hydroxylated α-cristobalite SiO₂(101) (4.9 single silanols/nm²), reaction O-H* + RuCp2 → O-Ru(C5H5)* + CpH (RuCp2 = bis(cyclopentadienyl)ruthenium), 1.63 nm² periodic slab model; optB88-vdW//r2SCAN+rVV10 (remark: r2SCAN+rVV10 missed its lab check on barriers); activation barrier (from the adsorbed state): 1.66 eV; transition-state energy (relative to the separated reactants): 0.72 eV
NH₂- and H-passivated Si(100)-(2×1) with one of each on every dimer and the NH₂ groups lined up on a single side of the row, reaction N-H* + HfCp(NMe2)3 → N-Hf(C5H5)(NMe2)2* + HNMe2 (HfCp(NMe2)3 = (cyclopentadienyl)tris(dimethylamido)hafnium), 1.18 nm² periodic slab model; optB88-vdW//r2SCAN+rVV10 (remark: r2SCAN+rVV10 missed its lab check on barriers); activation barrier (from the adsorbed state): 0.58 eV; transition-state energy (relative to the separated reactants): -0.34 eV